DFT results

## Cu2SSe2Sn(110) in Cmc21, 17.6 Å film
r²SCAN+D3(BJ)-ATM results
VBM depth below vacuum: 5.17 eV

## rhombohedral BaBiO3 in R-3, (11-20) surface, 9.3 Å film
vdW-DF2 results
VBM depth below vacuum: 5.56 eV

## CaH4Pt(100) in Immm, 9.6 Å film
LDA results
VBM depth below vacuum: 5.33 eV

## AsClSe, neutral missing chlorine atom in a sheet, 36-atom cell
HSE06 results
remark: doubtful
VBM depth below vacuum: 5.49 eV

## AuSe3SrY(010) in P21/m, 4.1 Å film
GAM results
VBM depth below vacuum: 4.99 eV

## tetragonal GdNbO4(101), 4.7 Å film
HSE06 results
VBM depth below vacuum: 6.08 eV

## BGaNP in C2/m, 2D sheet, 5 layers
MS1 results
VBM depth below vacuum: 5.50 eV

## LuNbO6Sr2 double perovskite(010), 11.6 Å film
PBEsol results
VBM depth below vacuum: 5.64 eV